1. dissociation of adsorbed CH3N into adsorbed CH2N and H on Cu(111): RPBE//rev-vdW-DF2 (remark: not checked against measurements) ΔrE for separately adsorbed species 0.41 eV
2. amorphous Al2O3 surface bearing 7.2 OH groups per nm², reaction Zr(NMe2)4 → Zr(NMe2)3* + NMe2* (Zr(NMe2)4 = tetrakis(dimethylamido)zirconium), 1.11 nm² periodic slab model: rev-vdW-DF2//r2SCAN+rVV10 (remark: not checked against measurements; one patch of a glass that a learned potential made; other bonds change too; the slab has a lower form) adsorbed-product state energy with respect to the isolated reactants (with annealing of the surface) -1.12 eV
3. reaction Al(EtCp)Cl2* → AlCl2* + (EtCp)* on Al/Co-terminated CoAl(110): RPBE//rev-vdW-DF2 (remark: this method puts whole depositions too far uphill) ΔrE for separately adsorbed species -0.03 eV
4. Si0.5Ge0.5(100)(2×1) with one Cl per dimer atom, etch step (*Ge)(*Si)SiCl2 → the surface without it + SiCl2(g) (SiCl2 leaving; once the site has reacted with 1 HCl), in-plane supercell area: 1.22 nm2: RPBE//r2SCAN+rVV10 (remark: not checked against measurements; includes the strain of a crowded layer; one random arrangement of the alloy; the product is barely a minimum) ΔE_rxn before desorption of the products 1.46 eV
5. HCl_ads → Cl_ads + H_ads on the (110) surface of molybdenum: RPBE//rev-vdW-DF2 (remark: not checked against measurements) ΔrE for separately adsorbed species -2.27 eV
6. the reaction CHCO* → CHC* + O* on Co(0001): rev-vdW-DF2 (remark: not checked against measurements) ΔrE for separately adsorbed species -0.42 eV
7. CCCC* dissociation into CCC* and C* on the Al-terminated RuAl(100) surface: r2SCAN+rVV10//rev-vdW-DF2 (remark: not checked against measurements) ΔrE for separately adsorbed species 1.22 eV
8. dissociation of adsorbed Si3H8 into adsorbed SiH3SiHSiH3 and adsorbed H on the Si-terminated (021) surface of C49-TiSi2 (indexed with a < c < b): optB88-vdW//rev-vdW-DF2 (remark: not checked against measurements; an adsorbate has partly split) ΔrE for separately adsorbed species -0.84 eV
9. reaction chd* → cyclo[CH2CHCHCHCHCH]* + H* on Si-terminated TiSi(210) (axes b < c < a), chd: 1,3-cyclohexadiene: r2SCAN+rVV10//rev-vdW-DF2 (remark: not checked against measurements) ΔrE for separately adsorbed species 0.38 eV
10. Ru(0001) with 4.0 F/nm² on the terrace, etch step *RuO2 + *F → RuO2F(g) (the Ru is an adatom, and takes F from the terrace), in-plane supercell area: 1.01 nm2: rev-vdW-DF2//r2SCAN+rVV10 (remark: not checked against measurements; the open-shell product is less sure) overall reaction energy to the desorbed products 4.25 eV, ΔE_des of the volatile product from its most stable adsorbed configuration located 4.55 eV
11. the reaction CH2CHCH2* → CH2CHCH* + H* on Si-terminated IrSi(011) (axes b < a < c): rev-vdW-DF2 (remark: not checked against measurements) ΔrE for separately adsorbed species 0.15 eV
12. the reaction CH3N* → CH3* + N* on Si-terminated MnP-type RhSi(011) (axes b < a < c): RPBE//rev-vdW-DF2 (remark: not checked against measurements) ΔrE for separately adsorbed species -0.11 eV
13. reaction Rh(acac)2* → Rh(CH3C(O)CC(CH3)O)(acac)* + H* on Al/Rh-terminated RhAl(110), acac: acetylacetonate: r2SCAN+rVV10//rev-vdW-DF2 (remark: this method puts whole depositions too far uphill) ΔrE for separately adsorbed species -0.18 eV
14. NH2/NH-terminated amorphous Si3N4 (4.3 NH2/nm², 4.3 NH/nm²), reaction N-H* + PCl3 → N-PCl2* + HCl, 1.16 nm² periodic slab model: HSE06-D3(BJ)//r2SCAN+rVV10 (remark: not checked against measurements; its edge-sharing tetrahedra may be unusually reactive; one patch of a glass that a learned potential made; the slab has a lower form) overall reaction energy, separated reactants to separated products -0.87 eV
15. the reaction Pt(CH2CHCH)* → Pt* + CH2CHCH* on Si-terminated PtSi(011) (axes b < a < c): rev-vdW-DF2 (remark: this method puts whole depositions too far uphill) ΔrE for separately adsorbed species 0.07 eV
16. Ir(CH2CHCH2)3* + H* → Ir(CH2CHCH2)2* + CH3CHCH2* on Ir(211): optB88-vdW//rev-vdW-DF2 (remark: this method puts whole depositions too far uphill) ΔrE for separately adsorbed species -0.76 eV